Simulation summary

[DFT (PBEsol)] RbC₂N₂Br in C2/m, No. 12, -1.5% biaxial strain in the (001) plane: lowest optical-branch frequency at the BZ center (negative for an imaginary mode) = -93.97 1/cm, relative permittivity ε_r (electronic contribution, averaged over directions) = 2.296, directionally averaged long-wavelength refractive index = 1.515
[r2SCAN meta-GGA] NaHgSbSe₄ in I4̄, No. 82: lowest optical-branch frequency at the BZ center (negative for an imaginary mode) = 23.89 1/cm, relative permittivity ε_r (electronic contribution, averaged over directions) = 5.602, directionally averaged long-wavelength refractive index = 2.367
[r2SCAN meta-GGA] Ga₄BSb₅ in Imm2, No. 44: lowest optical-branch frequency at the BZ center (negative for an imaginary mode) = 50.81 1/cm
[DFT-LDA] zinc blende CuO, -1.2% uniaxial strain along [110]: lowest optical-branch frequency at the BZ center (negative for an imaginary mode) = 381.3 1/cm
[BLYP] NbNi₂ in I4/mmm, No. 139: lowest optical-branch frequency at the BZ center (negative for an imaginary mode) = 127.9 1/cm
[r2SCAN meta-GGA] GaAlB₃N₅ in R3m, No. 160, at 20 GPa: lowest optical-branch frequency at the BZ center (negative for an imaginary mode) = 121.9 1/cm
[r2SCAN meta-GGA] antiperovskite Ti₃InN, +4.5% uniaxial strain along [001], other dimensions held: lowest optical-branch frequency at the BZ center (negative for an imaginary mode) = 159.7 1/cm
[r²SCAN+rVV10] GeSb₂Te₄ in R3m, No. 160, +3% uniaxial strain along [11-20]: lowest optical-branch frequency at the BZ center (negative for an imaginary mode) = 33.64 1/cm
[DFT (PBEsol)] CuSiSbS in R3m, No. 160: lowest optical-branch frequency at the BZ center (negative for an imaginary mode) = 56.87 1/cm
[DFT (PBEsol)] KRb₃Sr₄Bi₄ in I4mm, No. 107, +3.6% biaxial strain in the (001) plane: lowest optical-branch frequency at the BZ center (negative for an imaginary mode) = 15.98 1/cm
[r2SCAN meta-GGA] MgZn2Sb2 in P-3m1: lowest optical-branch frequency at the BZ center (negative for an imaginary mode) = 43.16 1/cm
[DFT (PBEsol)] RbAgMgCl₄ in I4mm, No. 107: lowest optical-branch frequency at the BZ center (negative for an imaginary mode) = -78.05 1/cm, relative permittivity ε_r (electronic contribution, averaged over directions) = 3.144, directionally averaged long-wavelength refractive index = 1.773, optical birefringence (extraordinary minus ordinary) = 0.009